First-principles data

DFT (r2SCAN) gives La1 Pd3 Sn2 [C2/m] a calculated band gap with spin-orbit coupling of 0.00 eV.

DFT (r2SCAN) gives Hf4CuGe [I422] a calculated band gap with spin-orbit coupling of 0.00 eV.

DFT (r2SCAN) predicts that Co1 Ir3 [Pm-3m] has a calculated band gap with spin-orbit coupling of 0.00 eV.

hybrid DFT (HSE06) predicts that Ge1 I3 La3 [I4132] has a calculated band gap with spin-orbit coupling of 0.00 eV.

DFT (r2SCAN) predicts that C2 Ga1 Sb1 Ti4 [P-6m2] has a calculated band gap with spin-orbit coupling of 0.00 eV.

hybrid DFT (HSE06) gives Bi2 Ga1 In1 [C2/m] a calculated band gap with spin-orbit coupling of 0.00 eV.

DFT (r2SCAN) predicts that Mo2 Ni1 Pt1 [Pmm2] has a calculated band gap with spin-orbit coupling of 0.00 eV.

DFT (r2SCAN) predicts that Ir5 Y2 Zn5 [Pmmm] has a calculated band gap with spin-orbit coupling of 0.00 eV.